First-principles data

- monoclinic Na9Sb2P in C2/m, substitutional tellurium impurity at the antimony site, substitution level 1/4: HSE06 (remark: doubtful) net spin magnetic moment per cell 0.000 μ_B, maximum spin magnetic moment on a single atom 0.000 μ_B
- rutile tin dioxide, neutral missing tin atom, 24-site supercell: PBE net spin magnetic moment per cell 3.997 μ_B, maximum spin magnetic moment on a single atom 0.559 μ_B
- monoclinic In2Al3As4Sb in Cm, neutral aluminum antisite on the arsenic site (site 3 of 4), 30-site supercell: PBE (remark: doubtful) net spin magnetic moment per cell 0.219 μ_B, maximum spin magnetic moment on a single atom 0.019 μ_B
- tetragonal Ni3Al2 in P4/mmm, substitutional palladium impurity at the nickel site (next to 4 Al and 10 Ni), substitution level 1/24: PBEsol (remark: doubtful) net spin magnetic moment per cell 0.488 μ_B
- monoclinic Sb4S4BrI3 in Pm, substitutional arsenic impurity at the sulfur site (site 3 of 4), substitution level 1/8: PBEsol+D3 (remark: doubtful: the moment doesn't fit the electron count, so bands are partly filled on this k-mesh) net spin magnetic moment per cell 0.868 μ_B, maximum spin magnetic moment on a single atom 0.215 μ_B
- monoclinic YNbO4 (yttrium niobate) in P21, substitutional hafnium impurity at the yttrium site, substitution level 1/4: r2SCAN net spin magnetic moment per cell 1 μ_B, maximum spin magnetic moment on a single atom 0.240 μ_B
- trigonal Al3PAsSb in P3m1, neutral missing antimony atom, 24-site supercell: PBEsol+D3 (remark: doubtful) net spin magnetic moment per cell 0.960 μ_B
- monoclinic Li2Si2O5 (lithium disilicate) in P2, substitutional boron impurity at the silicon site, substitution level 1/8: r2SCAN net spin magnetic moment per cell 1 μ_B, maximum spin magnetic moment on a single atom 0.563 μ_B
- t-zirconium dioxide, substitutional yttrium impurity at the zirconium site, substitution level 1/8: r2SCAN net spin magnetic moment per cell 1 μ_B, maximum spin magnetic moment on a single atom 0.072 μ_B
- trigonal Mg2CdZn3S6 in P3m1, substitutional copper impurity at the magnesium site (site 2 of 2), substitution level 1/6: PBE+D3 (remark: doubtful: the moment doesn't fit the electron count, so bands are partly filled on this k-mesh) net spin magnetic moment per cell 0.555 μ_B, maximum spin magnetic moment on a single atom 0.223 μ_B
- trigonal Sn4SSe7 in P3m1, substitutional chlorine impurity at the selenium site (site 5 of 7), substitution level 1/21: r2SCAN+rVV10 (remark: doubtful) net spin magnetic moment per cell 0.148 μ_B, maximum spin magnetic moment on a single atom 0.011 μ_B
- orthorhombic Mg5ZnO6 in Amm2, substitutional gold impurity at the magnesium site (site 3 of 5), substitution level 1/20: PBEsol net spin magnetic moment per cell 1 μ_B, maximum spin magnetic moment on a single atom 0.379 μ_B
- wurtzite InN in P63mc, neutral In vacancy, 36-atom cell: r2SCAN net spin magnetic moment per cell 3.074 μ_B, maximum spin magnetic moment on a single atom 0.644 μ_B
- orthorhombic Hf3ZrO8 in Pmm2, substitutional vanadium impurity at the hafnium site (site 1 of 2), substitution level 1/6: PBE (remark: doubtful) net spin magnetic moment per cell 1 μ_B
- rhombohedral In2GaAlP4 in R3m, neutral missing phosphorus atom (next to 1 Ga and 3 In), 32-site supercell: PBE (remark: doubtful) net spin magnetic moment per cell 0.087 μ_B, maximum spin magnetic moment on a single atom 0.007 μ_B
- Sc2SeTe2, neutral Se vacancy in a sheet, 35-atom cell: PBE (remark: doubtful: the moment doesn't fit the electron count, so bands are partly filled on this k-mesh) net spin magnetic moment per cell 0.500 μ_B, maximum spin magnetic moment on a single atom 0.194 μ_B
- K2Mg2SbAs in C2/c, Se substituting for As, 1 in 4: HSEsol (remark: doubtful) net spin magnetic moment per cell 0.000 μ_B, maximum spin magnetic moment on a single atom 0.000 μ_B
- rhombohedral ZnFe2HfO6 in R3, neutral missing oxygen atom (site 2 of 2), 40-site supercell: PBE net spin magnetic moment per cell 0.000 μ_B, maximum spin magnetic moment on a single atom 3.494 μ_B
- hexagonal SrIn2As2 in P63/mmc, substitutional silicon impurity at the arsenic site, substitution level 1/12: PBEsol (remark: doubtful: the moment doesn't fit the electron count, so bands are partly filled on this k-mesh) net spin magnetic moment per cell 0.552 μ_B, maximum spin magnetic moment on a single atom 0.032 μ_B
- Sn2GeSiO8 in P2, neutral Sn vacancy (site 1 of 2), 48-atom cell: r2SCAN net spin magnetic moment per cell 4 μ_B, maximum spin magnetic moment on a single atom 0.688 μ_B
- orthorhombic AlOCl (aluminium oxychloride) in Pmmn, substitutional phosphorus impurity at the oxygen site, substitution level 1/8: LDA net spin magnetic moment per cell 1 μ_B, maximum spin magnetic moment on a single atom 0.562 μ_B
- hexagonal Ge3Si3N8 in P-6, substitutional indium impurity at the germanium site, substitution level 1/6: PBEsol (remark: doubtful: the moment doesn't fit the electron count, so bands are partly filled on this k-mesh) net spin magnetic moment per cell 0.669 μ_B, maximum spin magnetic moment on a single atom 0.194 μ_B
- trigonal TiTa2NbCo8 in P3m1, neutral missing tantalum atom (next to 12 Co, 3 Nb and 1 Ti), 36-site supercell: PBEsol (remark: doubtful) net spin magnetic moment per cell 9.857 μ_B
- SiSe2 in C2/c, P substituting for Se, 1 in 24: LDA net spin magnetic moment per cell 0.999 μ_B, maximum spin magnetic moment on a single atom 0.516 μ_B